DFT results

B2GP-PLYP-D3(BJ)//ωB97X-D3(BJ) predicts that the gas-phase reaction e + TaF₂Cl₂ → TaFCl₂ + F⁺ + 2e (remark: not checked against measurements; a ground state's spin is unsure) has a thermochemical threshold energy at 0 K of 23.22 eV.
ωB97M-V//ωB97X-D3(BJ) gives the gas-phase DEA reaction TaHF + e⁻ → TaH + F⁻ (remark: not checked against measurements; includes a large, rough spin-orbit shift; a ground state's spin is unsure) a thermochemical threshold energy at 0 K of 2.93 eV.
B2GP-PLYP-D3(BJ)//ωB97X-D3(BJ) gives gas-phase AsH₃⁺ formation via e⁻ + AlH(AsH₃) → AlH + AsH₃⁺ + 2e⁻ (remark: not checked against measurements; the neutral has a lower form) a thermochemical threshold energy at 0 K of 9.85 eV.
CCSD(T)//ωB97X-D3(BJ) predicts that the gas-phase DEA channel MoO₂(OH) + e⁻ → MoO₂⁻ + OH (remark: not checked against measurements; some of this molecule's thresholds have a large triples correction) has a thermochemical threshold energy at 0 K of 2.87 eV.
CCSD(T)//ωB97X-D3(BJ) predicts that the gas-phase dissociative electron attachment e⁻ + ZnHEt → ZnH⁻ + C2H5 (remark: not checked against measurements) has a thermochemical threshold energy at 0 K of 2.15 eV.
PBE0-D3(BJ)//ωB97X-D3(BJ) gives the gas-phase dissociative electron attachment e⁻ + SiCl(NMe2) → Si(NMe2)⁻ + Cl (remark: not checked against measurements; a ground state's spin is unsure) a thermochemical threshold energy at 0 K of 4.22 eV.
r2SCAN-D4//ωB97X-D3(BJ) gives the gas-phase ion-pair formation e⁻ + InBr3(OMe2) → InBr3⁻ + Me2O⁺ + e⁻ (remark: not checked against measurements) a thermochemical threshold energy at 0 K of 7.87 eV.
PBE0-D3(BJ)//ωB97X-D3(BJ) gives the gas-phase dissociative electron attachment e⁻ + TiCpF3 → TiF3⁻ + Cp (remark: not checked against measurements) a thermochemical threshold energy at 0 K of 2.17 eV.
r2SCAN-D4//ωB97X-D3(BJ) predicts that the gas-phase DEA reaction IrHCl + e⁻ → IrH + Cl⁻ (remark: not checked against measurements) has a thermochemical threshold energy at 0 K of -0.09 eV.
r2SCAN-D4//ωB97X-D3(BJ) gives the gas-phase dissociative ionization e⁻ + Mo(CO)3(CNMe) → Mo(CO)3 + CNMe⁺ + 2 e⁻ (CNMe: methyl isocyanide) (remark: not checked against measurements) a thermochemical threshold energy at 0 K of 12.96 eV.
B2GP-PLYP-D3(BJ)//ωB97X-D3(BJ) predicts that the gas-phase ion-pair formation e⁻ + MoMeF5 → MoMeF4⁺ + F⁻ + e⁻ (remark: not checked against measurements; a ground state's spin is unsure) has a thermochemical threshold energy at 0 K of 9.10 eV.
B2GP-PLYP-D3(BJ)//ωB97X-D3(BJ) gives the gas-phase ion-pair formation e⁻ + CClBr2I → CClBr2⁺ + I⁻ + e⁻ (remark: not checked against measurements) a thermochemical threshold energy at 0 K of 6.57 eV.
r2SCAN-D4//ωB97X-D3(BJ) gives the dipolar dissociation (DD) channel e⁻ + TaCl₂(NH₂) → Cl⁻ + [TaCl(NH₂)]⁺ + e⁻ (gas phase) (remark: not checked against measurements; a ground state's spin is unsure) a thermochemical threshold energy at 0 K of 8.49 eV.
r2SCAN-D4//ωB97X-D3(BJ) gives the gas-phase DEA channel AlCl₃(thf) + e⁻ → Cl⁻ + AlCl₂(thf) (thf: tetrahydrofuran) (remark: not checked against measurements) a thermochemical threshold energy at 0 K of 1.71 eV.
CCSD(T)//ωB97X-D3(BJ) predicts that the gas-phase reaction e + CuCl(C₂H₄) → Cu(C₂H₄) + Cl⁺ + 2e (remark: not checked against measurements) has a thermochemical threshold energy at 0 K of 18.17 eV.
ωB97M-V//ωB97X-D3(BJ) gives the gas-phase dissociative electron attachment e⁻ + SnMe3(OSiMe3) → SnMe2(OSiMe3) + CH3⁻ (remark: not checked against measurements) a thermochemical threshold energy at 0 K of 2.92 eV.